r²SCAN gives Sc-doped ZnO (P63mc, 1.39% of Zn sites substituted, 5.9×10²⁰ cm⁻³) (periodic dopants in charge state q = 0, undoped lattice parameters from r2SCAN, w/o SOC) (remark: not checked against measurements) a number of conduction electrons per impurity atom of 1.
TASK on r2SCAN geometries predicts that Si-doped α-Ga<sub>2</sub>O<sub>3</sub> (space group R-3c), 1.56% Si on the Ga sublattice, 6.5×10²⁰ cm⁻³ (periodic dopants in charge state q = 0, undoped lattice parameters from r2SCAN, w/o SOC) (remark: not checked against measurements) has a number of conduction electrons per impurity atom of 1.
HSE06 on r2SCAN geometries gives Zn<sub>2</sub>SnO<sub>4</sub> (P<sub>4122</sub>):Si_Zn 6.25%, 1.5×10²¹ cm⁻³ (periodic supercell, dopant charge state q = 0, site next to 4 O, undoped r2SCAN cell parameters, site point group 2, SOC not included) (remark: not checked against measurements; another form is close in energy, and other methods may prefer it) a number of conduction electrons per impurity atom of 2.
r²SCAN gives Zn2SnO4 (P4122) with Mo on 6.25% of the Zn sites (1.5×10²¹ cm⁻³) (periodic array of neutral dopants, site beside 6 O, at the undoped r2SCAN lattice, no spin-orbit coupling) (remark: not checked against measurements; one dopant per cell can't show mixed charge states) a number of conduction electrons per impurity atom of 1.
LAK on r2SCAN geometries gives anatase-phase TiO<sub>2</sub> (space group I41/amd) with 6.25% of the Ti atoms replaced by W (1.8×10²¹ cm⁻³) (periodic dopants in charge state q = 0, undoped lattice parameters from r2SCAN, w/o SOC) (remark: not checked against measurements) a number of conduction electrons per impurity atom of 2.
LAK on r2SCAN geometries gives hexagonal ZnO (P63mc) with I substituting for 6.25% of the O atoms (2.6×10²¹ cm⁻³) (periodic dopants in charge state q = 0, undoped lattice parameters from r2SCAN, w/o SOC) (remark: not checked against measurements; the structure may be peculiar to so small a cell) a number of conduction electrons per impurity atom of 1.
TASK on r2SCAN geometries predicts that the R3m phase of InGaZnO<sub>4</sub> with zirconium impurities occupying 4% of the zinc lattice sites (4.9×10²⁰ per cm³) (crystal with separate Ga and Zn layers, neutral dopants in a periodic supercell, undoped r2SCAN lattice parameters, without SOC) (remark: not checked against measurements) has a number of conduction electrons per impurity atom of 2.
LAK on r2SCAN geometries predicts that In-doped MgZnO<sub>2</sub> (Pmc2₁) with 3.12% of the Mg sites replaced by In (6.6×10²⁰ cm⁻³) (ordered alloy supercell, periodic charge-neutral doping, pristine r2SCAN lattice constants, SOC not included) (remark: not checked against measurements) has a number of conduction electrons per impurity atom of 1.
TASK on r2SCAN geometries predicts that hydrogen-doped cubic SrTiO<sub>3</sub> (space group Pm-3m), 1.23% O-site substitution, 6.2×10²⁰ cm⁻³ (periodic dopants in charge state q = 0, undoped lattice parameters from r2SCAN, w/o SOC) (remark: not checked against measurements) has a number of conduction electrons per impurity atom of 1.
HSE06 on r2SCAN geometries predicts that InGaZnO4 (R3m) with I on 2.78% of the O sites (1.4×10²¹ cm⁻³) (crystal with Ga and Zn in separate layers, periodic array of neutral dopants, site beside 1 Ga and 3 Zn, at the undoped r2SCAN lattice, no spin-orbit coupling) (remark: not checked against measurements) has a number of conduction electrons per impurity atom of 1 and a calculated host E<sub>g</sub> without dopants of 2.995 eV.
r²SCAN predicts that Zn2SnO4 (P4122) with W on 6.25% of the Zn sites (1.5×10²¹ cm⁻³) (periodic array of neutral dopants, site beside 6 O, at the undoped r2SCAN lattice, site symmetry 2, no spin-orbit coupling) (remark: not checked against measurements; one dopant per cell can't show mixed charge states) has a number of conduction electrons per impurity atom of 1.
TASK on r2SCAN geometries predicts that Se-doped BAs (F-43m, 3.12% of As sites substituted, 1.1×10²¹ cm⁻³) (periodic dopants in charge state q = 0, undoped lattice parameters from r2SCAN, w/o SOC) (remark: not checked against measurements) has a number of conduction electrons per impurity atom of 1.
TASK on r2SCAN geometries gives Zn<sub>2</sub>SnO<sub>4</sub> (P<sub>4122</sub>):In_Zn 12.5%, 3.1×10²¹ cm⁻³ (periodic supercell, dopant charge state q = 0, site next to 4 O, undoped r2SCAN cell parameters, site point group 2, SOC not included) (remark: not checked against measurements; another form is close in energy, and other methods may prefer it) a number of conduction electrons per impurity atom of 1.
LAK on r2SCAN geometries predicts that InN (P63mc) with Si on 2.78% of the In sites (8.9×10²⁰ cm⁻³) (periodic array of neutral dopants, at the undoped r2SCAN lattice, no spin-orbit coupling) (remark: not checked against measurements) has a number of conduction electrons per impurity atom of 1.
LAK on r2SCAN geometries gives hexagonal GaN (P63mc) with Zr substituting for 6.25% of the Ga atoms (2.7×10²¹ cm⁻³) (periodic dopants in charge state q = 0, undoped lattice parameters from r2SCAN, w/o SOC) (remark: not checked against measurements; one dopant per cell can't show mixed charge states; dopant states pin the Fermi level, so the carrier count is an estimate) a number of conduction electrons per impurity atom of 0.62.
r²SCAN gives Si-substituted α-Ga<sub>2</sub>O<sub>3</sub> (R-3c) ([Si] = 2.6×10²¹ cm⁻³, 6.25% of Ga sites) (periodic dopants in charge state q = 0, undoped lattice parameters from r2SCAN, w/o SOC) (remark: not checked against measurements) a number of conduction electrons per impurity atom of 1.
TASK on r2SCAN geometries predicts that Ta-substituted β-Ga<sub>2</sub>O<sub>3</sub> (C2/m, Ta on Ga sites, Ta/(Ta+Ga) = 8.33 at.%, 3.2×10²¹ cm⁻³) (periodic neutral impurity centers of C<sub>1h</sub> symmetry, 6 O in the first coordination shell, pristine r2SCAN lattice vectors, non-SOC calculation) (remark: not checked against measurements; one dopant per cell can't show mixed charge states; dopant states pin the Fermi level, so the carrier count is an estimate) has a number of conduction electrons per impurity atom of 0.40.